Calculated properties

formula  space group  method  μ_orb of Fe (spins ∥ b) [μB]  orbital moment μ_L of Fe for spins parallel to the c axis [μB]
HfTaFe2  P4/mmm  r²SCAN+SOC  0.025  0.019